formula & space group & theory & result \\
\hline
Ge1 Hf1 O6 Zr1 & #150 & DFT (r2SCAN) & Wulff-shape surface energy Σγ_hkl A_hkl/ΣA_hkl 1.42 J/m2; Wulff area fraction of the main facet family 64 %; flatness of the equilibrium crystal shape 1.01; elongation of the Wulff shape 1; Wulff shape sphericity Ψ 0.95; formation energy of a 5-nanometer particle -2.952 eV per atom \\
Hf2 Te1 & #12 & DFT (r2SCAN) & Wulff-shape surface energy Σγ_hkl A_hkl/ΣA_hkl 0.44 J/m2; Wulff area fraction of the main facet family 60 %; flatness of the equilibrium crystal shape 3.74; elongation of the Wulff shape 1.37; Wulff shape sphericity Ψ 0.62; formation energy of a 5-nanometer particle -0.407 eV per atom \\
Cs1 Hf6 N8 & #164 & r²SCAN+rVV10 & Wulff-shape surface energy Σγ_hkl A_hkl/ΣA_hkl 0.78 J/m2; Wulff area fraction of the main facet family 69 %; flatness of the equilibrium crystal shape 4.54; elongation of the Wulff shape 1; Wulff shape sphericity Ψ 0.64; formation energy of a 5-nanometer particle -1.643 eV per atom \\
Ca3 Ni13 Sr1 & #160 & DFT (r2SCAN) & Wulff-shape surface energy Σγ_hkl A_hkl/ΣA_hkl 0.60 J/m2; Wulff area fraction of the main facet family 72 %; flatness of the equilibrium crystal shape 4.88; elongation of the Wulff shape 1; Wulff shape sphericity Ψ 0.61; formation energy of a 5-nanometer particle 0.093 eV per atom \\
Ba3BiAs3 & P213 & r²SCAN+rVV10 & Wulff-shape surface energy Σγ_hkl A_hkl/ΣA_hkl 0.63 J/m2; flatness of the equilibrium crystal shape 1; elongation of the Wulff shape 1; formation energy of a 5-nanometer particle -0.967 eV per atom \\
Ge2 N1 Ti2 & #194 & DFT (r2SCAN) & Wulff-shape surface energy Σγ_hkl A_hkl/ΣA_hkl 1.11 J/m2; Wulff area fraction of the main facet family 59 %; flatness of the equilibrium crystal shape 1; elongation of the Wulff shape 1.04; Wulff shape sphericity Ψ 0.88; formation energy of a 5-nanometer particle -0.809 eV per atom \\
Cs1 Hf24 Sb20 Te8 & #187 & DFT (r2SCAN) & Wulff-shape surface energy Σγ_hkl A_hkl/ΣA_hkl 0.22 J/m2; Wulff area fraction of the main facet family 81 %; flatness of the equilibrium crystal shape 8; elongation of the Wulff shape 1; Wulff shape sphericity Ψ 0.49 \\
Ba4 O6 Ti1 & #139 & DFT (r2SCAN) & Wulff-shape surface energy Σγ_hkl A_hkl/ΣA_hkl 0.55 J/m2; Wulff area fraction of the main facet family 43 %; flatness of the equilibrium crystal shape 1.4; elongation of the Wulff shape 1; Wulff shape sphericity Ψ 0.83; formation energy of a 5-nanometer particle -2.996 eV per atom \\